At the DFT (PBEsol) level, BaCuBSe3 [C2/m] shows a conduction-band effective mass of 0.34 m_e.
According to DFT-LDA, CaHgBr2 [R-3m] has a conduction-band effective mass of 0.49 m_e.
According to r2SCAN meta-GGA, NaAsSe2 [R-3m] has a conduction-band effective mass of 0.17 m_e.
At the r2SCAN-L level, BaCaAg2Te2F2 [P4mm] shows a conduction-band effective mass of 0.28 m_e.
According to DFT (PBEsol), BaTa2O6 [P-31m] (remark: doubtful) has a conduction-band effective mass of 1.89 m_e.
At the r2SCAN+D3(BJ)-ATM level, Ca4Zn2SbAsBi2 [Cm] shows a conduction-band effective mass of 0.32 m_e.
According to BEEF-vdW, ordered AlP0.6Sb0.4 [I-4m2] has a conduction-band effective mass of 0.37 m_e.
At the r2SCAN meta-GGA level, NaSrTeI [R3m] shows a conduction-band effective mass of 0.53 m_e.
At the r2SCAN+rVV10 level, Ge2HfO4 [P4_2/mbc] shows a conduction-band effective mass of 0.63 m_e.
At the MS2 level, HgGaAlS3Se [P1] shows a conduction-band effective mass of 0.21 m_e.
At the r2SCAN meta-GGA level, In2Ga2Al2SbAs5 [P1] shows a conduction-band effective mass of 0.07 m_e.
At the MS1 level, SrBaZnN2 [I4mm] shows a conduction-band effective mass of 0.77 m_e.
According to r2SCAN meta-GGA, ZnCdAl2As2O2 [P2_1] has a conduction-band effective mass of 0.15 m_e.
According to AK13, Pb2TeI2 [R-3m] has a conduction-band effective mass of 0.55 m_e.
At the r2SCAN+D3(BJ) level, Y2GeBrCl [C2/m] (remark: doubtful: the gap is so narrow that the bands may be inverted) shows a conduction-band effective mass of 0.31 m_e.
According to r2SCAN meta-GGA, CuInAl4O8 [F-43m] (remark: doubtful: the gap is so narrow that the bands may be inverted) has a conduction-band effective mass of 0.35 m_e.
According to AM05, KNaYScSe4 [P2/m] (remark: doubtful) has a conduction-band effective mass of 0.69 m_e.
At the LAK level, RbScGeBr6 [P312] (remark: doubtful) shows a conduction-band effective mass of 6.84 m_e.
According to vdW-DF-C09, RbHgAuS2 [Cmme] (remark: doubtful: it relaxed to a cell whose proportions differ from the given one's by over 8%) has a conduction-band effective mass of 0.40 m_e.
According to DFT-LDA, InZnF3 [Pm-3m] has a conduction-band effective mass of 0.44 m_e.
According to HSEsol, TiCrSi3C5 [P3m1] has a conduction-band effective mass of 0.80 m_e.
According to TASK, As4Se4Br3Cl [Cm] has a conduction-band effective mass of 0.48 m_e.
According to r2SCAN meta-GGA, Li4Sn2Se3STe2 [P1] has a conduction-band effective mass of 0.57 m_e.
At the r2SCAN meta-GGA level, Zn3CdO2SeS [P1] shows a conduction-band effective mass of 0.14 m_e.